formula, symmetry, functional, volume [Å³/atom]
LiAgCl2, Fd-3m, r2SCAN+rVV10, 18.8
ordered K₀.₂₅Na₂.₇₅AlF₆, "P1, no. 1", r²SCAN, 11.8